Computed values

| compound | space group | system | functional | remark | result |
|---|---|---|---|---|---|
| Rb4Fe2S5 | No. 2 | neutral Fe vacancy (site 2 of 2), 44-atom supercell | DFT-PBEsol | not the ground state | N(E) within ~0.4 eV of E_F 0.437 states/eV per atom; spin polarisation of the electronic states near the Fermi level 24.75 %; cell spin magnetic moment 21.98 Bohr magnetons; maximum spin magnetic moment on a single atom 2.869 Bohr magnetons |
| TiTa2VC3 | No. 160 | neutral Ta interstitial, 28-atom supercell | DFT-HSE06 | - | N(E) within ~0.4 eV of E_F 0.339 states/eV per atom |